harmonic transition-state theory on r2SCAN+rVV10//rev-vdW-DF2 predicts that CHCHCHCHCCHO* + O* → CCHCHCHCCHO* + OH* on Ir(211) (remark: the same calculation in rev-vdW-DF2 missed its lab check on barriers; a much lower path may exist) has a log10 of the site-normalized forward rate constant in s⁻¹ at unit coverages, 200 °C of -12.7, a log10 of the site-normalized forward rate constant in s⁻¹ at unit coverages, 300 °C of -8.1, a log10 of the site-normalized forward rate constant in s⁻¹ at unit coverages, 400 °C of -4.8 and a log10(k_rev/s⁻¹) at 300 °C, per site at unit coverages of -5.8.
harmonic transition-state theory on r2SCAN+rVV10//rev-vdW-DF2 gives the reaction O2* → 2 O* on Ru(0001) precovered with 2.5 acac per nm² (1.59 nm² cell, acac: acetylacetonate) (remark: the same calculation in rev-vdW-DF2 missed its lab check on clean surfaces' barriers; an adsorbed state may be short-lived; the barrier may be far too high, as the top wasn't joined to the reactant; no saddle, as the path falls straight to the products) a log10 of the rate constant of the forward reaction in s⁻¹ at 200 °C of 9.0, a log10 of the rate constant of the forward reaction in s⁻¹ at 300 °C of 9.7 and a log10 of the rate constant of the forward reaction in s⁻¹ at 400 °C of 10.2.
harmonic transition-state theory on r2SCAN+rVV10//rev-vdW-DF2 predicts that the reaction RhCp(CO)2* + O* → RhCp(CO)* + CO2* on Rh(111) precovered with 5.1 O per nm² (slab cell with a surface area of 1.57 nm²) (remark: the same calculation in rev-vdW-DF2 missed its lab check on clean surfaces' barriers; the barrier may be too high, as the path starts above the reactants' lowest state; the slab's lower magnetic state isn't used; may be too fast, as any rise to the separated fragments isn't counted) has a log10 of the site-normalized forward rate constant in s⁻¹ at unit coverages, 200 °C of -2.2, a log10 of the site-normalized forward rate constant in s⁻¹ at unit coverages, 300 °C of 0.5 and a log10 of the site-normalized forward rate constant in s⁻¹ at unit coverages, 400 °C of 2.4.
harmonic transition-state theory on optB88-vdW//rev-vdW-DF2 predicts that the reaction Ta((CH3)3CNH2)(NH2)* → Ta(NH2)* + (CH3)3CNH2* on N-terminated ε-TaN(10-11) (remark: the same calculation in rev-vdW-DF2 missed its lab check on barriers) has a log10 of the rate constant of the forward reaction in s⁻¹ at 200 °C of 1.2, a log10 of the rate constant of the forward reaction in s⁻¹ at 300 °C of 3.3, a log10 of the rate constant of the forward reaction in s⁻¹ at 400 °C of 4.8 and a log10(k_rev/s⁻¹) at 300 °C, per site at unit coverages of 1.2.
harmonic transition-state theory on RPBE//rev-vdW-DF2 predicts that the reaction CH2CH(CH2)O* → CH2CHCH2* + O* on Mo(111) has a log10 of the rate constant of the forward reaction in s⁻¹ at 200 °C of 9.7, a log10 of the rate constant of the forward reaction in s⁻¹ at 300 °C of 10.4, a log10 of the rate constant of the forward reaction in s⁻¹ at 400 °C of 10.9 and a log10(k_rev/s⁻¹) at 300 °C, per site at unit coverages of 0.2.
harmonic transition-state theory on optB88-vdW//rev-vdW-DF2 gives the reaction CH* → C* + H* on Si-terminated MnP-type RhSi(011) (axes b < a < c) (remark: the same calculation in rev-vdW-DF2 missed its lab check on barriers) a log10 of the rate constant of the forward reaction in s⁻¹ at 200 °C of -0.9, a log10 of the rate constant of the forward reaction in s⁻¹ at 300 °C of 1.6, a log10 of the rate constant of the forward reaction in s⁻¹ at 400 °C of 3.3 and a log10(k_rev/s⁻¹) at 300 °C, per site at unit coverages of 5.9.
harmonic transition-state theory on r2SCAN+rVV10//rev-vdW-DF2 gives the decomposition of SiHF* into SiF* and H* over the Mo/Si-terminated (110) facet of MoSi2 in its tetragonal phase (remark: the same calculation in rev-vdW-DF2 missed its lab check on barriers) a log10 of the rate constant of the forward reaction in s⁻¹ at 200 °C of 5.6, a log10 of the rate constant of the forward reaction in s⁻¹ at 300 °C of 7.0, a log10 of the rate constant of the forward reaction in s⁻¹ at 400 °C of 7.9 and a log10(k_rev/s⁻¹) at 300 °C, per site at unit coverages of 7.6.
harmonic transition-state theory on RPBE//rev-vdW-DF2 gives the decomposition of CH3CH2CH2CH* into CH3CH2CH2C* and H* over Ni/Si-terminated NiSi(010) (lattice constants ordered b < a < c) a log10 of the rate constant of the forward reaction in s⁻¹ at 200 °C of 5.1, a log10 of the rate constant of the forward reaction in s⁻¹ at 300 °C of 6.6, a log10 of the rate constant of the forward reaction in s⁻¹ at 400 °C of 7.6 and a log10(k_rev/s⁻¹) at 300 °C, per site at unit coverages of 8.6.
harmonic transition-state theory on RPBE//rev-vdW-DF2 gives the reaction chain-C6* → CCCCC* + C* on Si-terminated NiSi2(111) (chain-C6: a chain of bare carbon atoms) (remark: the surface itself rearranges; no saddle, and the path may rise further) a log10 of the rate constant of the forward reaction in s⁻¹ at 200 °C of -2.7, a log10 of the rate constant of the forward reaction in s⁻¹ at 300 °C of 0.1, a log10 of the rate constant of the forward reaction in s⁻¹ at 400 °C of 2.2 and a log10(k_rev/s⁻¹) at 300 °C, per site at unit coverages of 10.7.
harmonic transition-state theory on rev-vdW-DF2 predicts that the dissociation of adsorbed CNH into adsorbed CN and H on the Al/Co-terminated CoAl(110) surface (remark: this method missed its lab check on barriers) has a log10 of the rate constant of the forward reaction in s⁻¹ at 200 °C of 8.1, a log10 of the rate constant of the forward reaction in s⁻¹ at 300 °C of 9.0, a log10 of the rate constant of the forward reaction in s⁻¹ at 400 °C of 9.6 and a log10(k_rev/s⁻¹) at 300 °C, per site at unit coverages of 4.1.
harmonic transition-state theory on optB88-vdW//rev-vdW-DF2 predicts that the surface reaction CH2CCH2(a) → CH2C(a) + CH2(a) over Ni-terminated Ni2Si(100) (δ phase, axes b < a < c) (remark: the same calculation in rev-vdW-DF2 missed its lab check on barriers) has a log10 of the rate constant of the forward reaction in s⁻¹ at 200 °C of 2.6, a log10 of the rate constant of the forward reaction in s⁻¹ at 300 °C of 4.3, a log10 of the rate constant of the forward reaction in s⁻¹ at 400 °C of 5.5, a log10(k_rev/s⁻¹) at 300 °C, per site at unit coverages of 7.5 and a log10 of the probability of reaction per surface impingement from the gas at 300 °C of -0.1.
harmonic transition-state theory on RPBE//rev-vdW-DF2 predicts that the surface reaction Ti(CH3)2_ads → Ti(CH3)_ads + CH3_ads on C54 TiSi2(111), Si termination (remark: the saddle is mainly another motion than the bond's breaking) has a log10 of the rate constant of the forward reaction in s⁻¹ at 200 °C of 8.3, a log10 of the rate constant of the forward reaction in s⁻¹ at 300 °C of 9.1, a log10 of the rate constant of the forward reaction in s⁻¹ at 400 °C of 9.7 and a log10(k_rev/s⁻¹) at 300 °C, per site at unit coverages of 5.0.